DFT results

[PBEsol] γ-nickel: magnetic moment per atom = 0.6 μ_B/atom; vs experimental value: saturation moment per atom 0.62 μB (0 K)
[PBE] orthorhombic MnNiGe (Pnma), +1.2% uniaxial strain along [010]: magnetic moment per atom = 1.0 μ_B/atom